DFT results

- (101) surface of α-cristobalite SiO2 with a single-silanol density of 4.9 nm⁻², surface O atom (bonded to H and Si, and to Fe of the adsorbate; level with the adsorbate-free surface's top heavy atom) beside the adsorbed product of the step O-Fe(C5H5)* + H2O → O-Fe(OH)* + CpH (earlier: FeCp2 binds at O-H and loses Cp as CpH), 0.61 nm⁻² coverage: PBEsol ΔSCF on r²SCAN+rVV10 geometries (remark: its lab check passed, but had no case like this; the product may have lower forms; less sure, as electrons probably drifted into a level that the hole pulls down) core-level O 1s binding energy (from the vacuum level of the adsorbate-free surface, calibrated to one measured line) 539.29 eV, core-level O 1s binding-energy shift (relative to the substrate's own line) 1.35 eV
- bare amorphous HfO2, surface O atom (bonded to H and 2 Hf; 0.4 Å below the adsorbate-free surface's top heavy atom) beside reacted HF (split into F (on Hf) and H (on O)), coverage 0.84 per nm²: HSE06 ΔSCF on r²SCAN+rVV10 geometries (remark: its lab check passed, but had no case like this; one small patch, and a learned potential made the glass; other products may be lower) core-level O 1s binding energy (from the vacuum level of the adsorbate-free surface, calibrated to one measured line) 537.30 eV, core-level O 1s binding-energy shift (relative to the substrate's own line) 1.68 eV